crystal; space group; case; functional; remark; result
barium titanium sulfide (BaTiS3); #6; neutral native barium interstitial (Ba_i), 30 atoms per supercell, pure elements as reference; SevenNet-l3i5+D3(BJ) (machine-learned potential); doubtful; defect formation energy -0.74 eV
Ge2Si3 (001) surface; #12; H-capped slab of thickness 16.0 Å; PBE0@PBE; -; electron affinity 3.18 eV